CaGeVO4 [Pnma], element: O, face: (1 0 0); r²SCAN+U; surface oxygen vacancy formation energy: 4.07 eV
Rh2O3(II)-type Fe2O3; r²SCAN+U; surface oxygen vacancy formation energy: 2.83 eV
BaV3O8 [P21/m]; r²SCAN; surface oxygen vacancy formation energy: 2.85 eV
ilmenite-type MnSnO3; r²SCAN+U; surface oxygen vacancy formation energy: 4.36 eV
olivine-type CaCoGeO4; r²SCAN+U; surface oxygen vacancy formation energy: 3.80 eV
Mg2MnNb2O8 [C2/c]; r²SCAN+U; surface oxygen vacancy formation energy: 5.11 eV
Mg4VO5 [C2/m], element: O; r²SCAN+U; surface oxygen vacancy formation energy: 6.19 eV
MgScAlO4 [R3m]; r²SCAN; surface oxygen vacancy formation energy: 6.13 eV
Li3MnCr2O6 [P-1], element: O, face: (1 -2 0); r²SCAN+U; surface oxygen vacancy formation energy: 4.58 eV
Cr7(PO4)6 [P-1]; r²SCAN+U; surface oxygen vacancy formation energy: 4.20 eV
ZnNiAl4O8 [F-43m]; r²SCAN+U; surface oxygen vacancy formation energy: 5.19 eV
Y2Mo4O15 [P21/c]; r²SCAN+U; surface oxygen vacancy formation energy: 3.63 eV
GdCuW2O8 [P-1], element: O, face: (0 1 0); r²SCAN+U; surface oxygen vacancy formation energy: 4.41 eV
Ti2SnO6 [P42/mnm], element: O; r²SCAN; surface oxygen vacancy formation energy: 2.90 eV
In2V2O7 [C2/m]; r²SCAN+U; surface oxygen vacancy formation energy: 2.93 eV
inverse trirutile Cr2WO6 [P42/mnm], element: O, face: (1 1 0); r²SCAN; surface oxygen vacancy formation energy: 3.00 eV
SrBi6V4O20 [P-1], element: O, u: V 3; r²SCAN+U with 3 eV on V; surface oxygen vacancy formation energy: 2.98 eV
hexagonal MnInO3 [P63cm], element: O, face: (1 0 0); r²SCAN+U; surface oxygen vacancy formation energy: 3.07 eV
aeschynite-type CaTa2O6; r²SCAN; surface oxygen vacancy formation energy: 5.51 eV
orthorhombic Y2W3O12 [Pbcn], element: O; r²SCAN+U; surface oxygen vacancy formation energy: 4.29 eV
LiPa3O8 [Pm-3m]; r²SCAN; surface oxygen vacancy formation energy: 5.43 eV